Formula; System; Method; Remark; Result
wurtzite Al0.67Sc0.33N with Mg on 8.33% of the cation sites and Hf on 8.33% of the cation sites; stress-free, one quasi-random Al24Sc16Hf4Mg4N48 cell; r2SCAN+rVV10; -; "average Born effective charge of Al perpendicular to the c axis 2.68 e; average Born effective charge of Al along the c axis 2.79 e; average Born effective charge of Sc perpendicular to the c axis 3.00 e; average Born effective charge of Sc along the c axis 3.31 e; average Born effective charge of Hf perpendicular to the c axis 3.61 e; average Born effective charge of Hf along the c axis 4.34 e"
wurtzite AlN:Y with 25% cation substitution and Y columns running along the c axis; stress-free, Al36Y12N48 cell; r2SCAN+rVV10; -; "average Born effective charge of Al perpendicular to the c axis 2.61 e; average Born effective charge of Al along the c axis 2.59 e; average Born effective charge of Y perpendicular to the c axis 3.31 e; average Born effective charge of Y along the c axis 3.43 e; average Born effective charge of N perpendicular to the c axis -2.78 e; average Born effective charge of N along the c axis -2.80 e"
wurtzite AlN with Mg on 12.5% of the cation sites and Ge on 12.5% of the cation sites; stress-free, one quasi-random Al36Mg6Ge6N48 cell; r2SCAN+rVV10; -; "average Born effective charge of Al perpendicular to the c axis 2.55 e; average Born effective charge of Al along the c axis 2.69 e; average Born effective charge of Ge perpendicular to the c axis 3.04 e; average Born effective charge of Ge along the c axis 3.16 e; average Born effective charge of Mg perpendicular to the c axis 1.81 e; average Born effective charge of Mg along the c axis 1.98 e"
La-substituted wurtzite Al0.75Sc0.25N (8.33% cation-site substitution); (0001) film at +2% biaxial strain, one quasi-random Al32Sc12La4N48 cell; r2SCAN+rVV10; -; "average Born effective charge of Al perpendicular to the c axis 2.65 e; average Born effective charge of Al along the c axis 2.77 e; average Born effective charge of La perpendicular to the c axis 3.79 e; average Born effective charge of La along the c axis 3.82 e; average Born effective charge of Sc perpendicular to the c axis 3.03 e; average Born effective charge of Sc along the c axis 3.40 e"
wurtzite AlN co-doped with Zn (4.17% of cation sites) and Hf (4.17% of cation sites); stress-free, one quasi-random Al44Zn2Hf2N48 cell; r2SCAN+rVV10; -; "average Born effective charge of Al perpendicular to the c axis 2.56 e; average Born effective charge of Al along the c axis 2.71 e; average Born effective charge of Zn perpendicular to the c axis 1.77 e; average Born effective charge of Zn along the c axis 1.86 e; average Born effective charge of Hf perpendicular to the c axis 3.40 e; average Born effective charge of Hf along the c axis 3.99 e"
polar Pca2₁ HfO2 with cation-site fractions of 6.25% Al and 6.25% Nb; stress-free, one quasi-random Hf28Al2Nb2O64 cell; r2SCAN+rVV10; -; "⟨Z*⟩ of Al 3.44 e; ⟨Z*⟩ of Hf 5.21 e; ⟨Z*⟩ of Nb 6.10 e; ⟨Z*⟩ of O -2.58 e"
wurtzite AlN co-doped with Mg (16.7% of cation sites) and Si (16.7% of cation sites); (0001) film at 0% biaxial strain, one quasi-random Al32Mg8Si8N48 cell; r2SCAN+rVV10; -; "average Born effective charge of Al perpendicular to the c axis 2.55 e; average Born effective charge of Al along the c axis 2.70 e; average Born effective charge of Mg perpendicular to the c axis 1.83 e; average Born effective charge of Mg along the c axis 1.97 e; average Born effective charge of Si perpendicular to the c axis 3.09 e; average Born effective charge of Si along the c axis 3.17 e"
Hf0.5Zr0.5O2:Al,Ta (6.25 and 6.25 cat%, respectively) in the monoclinic P21/c phase; stress-free, one quasi-random Hf14Zr14Al2Ta2O64 cell; r2SCAN+rVV10; -; "⟨Z*⟩ of Al 3.50 e; ⟨Z*⟩ of Hf 5.16 e; ⟨Z*⟩ of Zr 5.24 e; ⟨Z*⟩ of Ta 6.27 e; ⟨Z*⟩ of O -2.58 e"
polar orthorhombic (Pca21) Hf0.5Zr0.5O2 with Al on 6.25% of the cation sites, Ge on 3.12% of the cation sites and compensating vacancies on 1.56% of the O sites; stress-free, one quasi-random Zr15Hf14Al2GeO63 cell; r2SCAN+rVV10; -; "⟨Z*⟩ of Al 3.34 e; ⟨Z*⟩ of Hf 5.19 e; ⟨Z*⟩ of Zr 5.28 e; ⟨Z*⟩ of Ge 4.40 e; ⟨Z*⟩ of O -2.59 e"
wurtzite AlN co-doped with Be (4.17% of cation sites) and Zr (4.17% of cation sites); stress-free, one quasi-random Al44Be2Zr2N48 cell; r2SCAN+rVV10; -; "average Born effective charge of Al perpendicular to the c axis 2.55 e; average Born effective charge of Al along the c axis 2.71 e; average Born effective charge of Be perpendicular to the c axis 1.84 e; average Born effective charge of Be along the c axis 1.85 e; average Born effective charge of Zr perpendicular to the c axis 3.66 e; average Born effective charge of Zr along the c axis 4.15 e"
wurtzite AlN:Sc with 33.3% cation substitution and Sc columns running along the c axis; stress-free, Al32Sc16N48 cell; r2SCAN+rVV10; -; "average Born effective charge of Al perpendicular to the c axis 2.65 e; average Born effective charge of Al along the c axis 2.67 e; average Born effective charge of Sc perpendicular to the c axis 3.02 e; average Born effective charge of Sc along the c axis 3.29 e; average Born effective charge of N perpendicular to the c axis -2.77 e; average Born effective charge of N along the c axis -2.88 e"
Gd-substituted wurtzite AlN (16.7% cation-site substitution); stress-free, one quasi-random Al40Gd8N48 cell; r2SCAN+rVV10; -; "average Born effective charge of Al perpendicular to the c axis 2.59 e; average Born effective charge of Al along the c axis 2.71 e; average Born effective charge of Gd perpendicular to the c axis 3.22 e; average Born effective charge of Gd along the c axis 3.42 e; average Born effective charge of N perpendicular to the c axis -2.70 e; average Born effective charge of N along the c axis -2.83 e"
tetragonal (P42/nmc) HfO2 with Al on 3.12% of the cation sites and Ta on 3.12% of the cation sites; stress-free, one quasi-random Hf30AlTaO64 cell; r2SCAN+rVV10; "the tetragonal cell is distorted, and is tetragonal only on average; the cell is held, and may deform if free"; "⟨Z*⟩ of Al 3.24 e; ⟨Z*⟩ of Hf 5.22 e; ⟨Z*⟩ of Ta 6.24 e; ⟨Z*⟩ of O -2.59 e"
wurtzite AlN co-doped with 12.5% Mg and 12.5% Hf on the cation sublattice, with the dopants forming complete columns along the c axis; stress-free, Al36Mg6Hf6N48 cell; r2SCAN+rVV10; -; "average Born effective charge of Al perpendicular to the c axis 2.58 e; average Born effective charge of Al along the c axis 2.69 e; average Born effective charge of Hf perpendicular to the c axis 3.49 e; average Born effective charge of Hf along the c axis 4.19 e; average Born effective charge of Mg perpendicular to the c axis 1.86 e; average Born effective charge of Mg along the c axis 2.15 e"
wurtzite Al0.67Sc0.33N co-doped with Ca (4.17% of cation sites) and Si (4.17% of cation sites); stress-free, one quasi-random Al28Sc16Si2Ca2N48 cell; r2SCAN+rVV10; -; "average Born effective charge of Al perpendicular to the c axis 2.66 e; average Born effective charge of Al along the c axis 2.77 e; average Born effective charge of Sc perpendicular to the c axis 2.97 e; average Born effective charge of Sc along the c axis 3.23 e; average Born effective charge of Si perpendicular to the c axis 3.19 e; average Born effective charge of Si along the c axis 3.48 e"
polar o-HfO2 with 6.25% of the cations replaced by Al and 1.56% of the O sites left vacant as compensation; (001) film at +2% biaxial strain, one quasi-random Hf30Al2O63 cell; r2SCAN+rVV10; -; "⟨Z*⟩ of Al 3.32 e; ⟨Z*⟩ of Hf 5.15 e; ⟨Z*⟩ of O -2.56 e"
wurtzite AlN co-doped with Mg (16.7% of cation sites) and Ta (8.33% of cation sites); (0001) film at +2% biaxial strain, one quasi-random Al36Mg8Ta4N48 cell; r2SCAN+rVV10; -; "average Born effective charge of Al perpendicular to the c axis 2.61 e; average Born effective charge of Al along the c axis 2.76 e; average Born effective charge of Mg perpendicular to the c axis 1.82 e; average Born effective charge of Mg along the c axis 2.05 e; average Born effective charge of Ta perpendicular to the c axis 3.63 e; average Born effective charge of Ta along the c axis 4.40 e"
wurtzite AlN with In on 16.7% of the cation sites; (0001) film at +2% biaxial strain, one quasi-random Al40In8N48 cell; r2SCAN+rVV10; -; "average Born effective charge of Al perpendicular to the c axis 2.57 e; average Born effective charge of Al along the c axis 2.71 e; average Born effective charge of In perpendicular to the c axis 2.66 e; average Born effective charge of In along the c axis 2.95 e; average Born effective charge of N perpendicular to the c axis -2.58 e; average Born effective charge of N along the c axis -2.75 e"
wurtzite AlN co-doped with Ca (8.33% of cation sites) and Sn (8.33% of cation sites); stress-free, one quasi-random Al40Ca4Sn4N48 cell; r2SCAN+rVV10; -; "average Born effective charge of Al perpendicular to the c axis 2.55 e; average Born effective charge of Al along the c axis 2.69 e; average Born effective charge of Ca perpendicular to the c axis 2.16 e; average Born effective charge of Ca along the c axis 2.27 e; average Born effective charge of Sn perpendicular to the c axis 3.19 e; average Born effective charge of Sn along the c axis 3.55 e"
wurtzite AlN with La on 8.33% of the cation sites; (0001) film at -2% biaxial strain, one quasi-random Al44La4N48 cell; r2SCAN+rVV10; -; "average Born effective charge of Al perpendicular to the c axis 2.57 e; average Born effective charge of Al along the c axis 2.71 e; average Born effective charge of La perpendicular to the c axis 3.84 e; average Born effective charge of La along the c axis 3.93 e; average Born effective charge of N perpendicular to the c axis -2.67 e; average Born effective charge of N along the c axis -2.81 e"
wurtzite AlN co-doped with Ca (16.7% of cation sites) and Hf (16.7% of cation sites); (0001) film at -2% biaxial strain, one quasi-random Al32Ca8Hf8N48 cell; r2SCAN+rVV10; -; "average Born effective charge of Al perpendicular to the c axis 2.62 e; average Born effective charge of Al along the c axis 2.72 e; average Born effective charge of Ca perpendicular to the c axis 2.21 e; average Born effective charge of Ca along the c axis 2.23 e; average Born effective charge of Hf perpendicular to the c axis 3.53 e; average Born effective charge of Hf along the c axis 3.71 e"
wurtzite AlN with Zn on 25% of the cation sites and Sn on 25% of the cation sites; stress-free, one quasi-random Al24Zn12Sn12N48 cell; r2SCAN+rVV10; -; "average Born effective charge of Al perpendicular to the c axis 2.60 e; average Born effective charge of Al along the c axis 2.71 e; average Born effective charge of Zn perpendicular to the c axis 1.92 e; average Born effective charge of Zn along the c axis 2.04 e; average Born effective charge of Sn perpendicular to the c axis 3.27 e; average Born effective charge of Sn along the c axis 3.53 e"
tetragonal (P42/nmc) ZrO2 with Al on 6.25% of the cation sites and compensating vacancies on 1.56% of the O sites; clamped to the polar phase's (001) plane at +1% biaxial strain, in its own lowest orientation, one quasi-random Zr30Al2O63 cell; r2SCAN+rVV10; the tetragonal cell is distorted, and is tetragonal only on average; "⟨Z*⟩ of Al 3.27 e; ⟨Z*⟩ of Zr 5.29 e; ⟨Z*⟩ of O -2.62 e"
P42/nmc-phase HfO2 with 12.5% Al and 6.25% Si cation substitution, compensated by vacancies on 3.12% of the O sites; stress-free, one quasi-random Hf26Al4Si2O62 cell; r2SCAN+rVV10; the tetragonal cell is distorted, and is tetragonal only on average; "⟨Z*⟩ of Al 3.17 e; ⟨Z*⟩ of Hf 5.08 e; ⟨Z*⟩ of Si 3.65 e; ⟨Z*⟩ of O -2.45 e"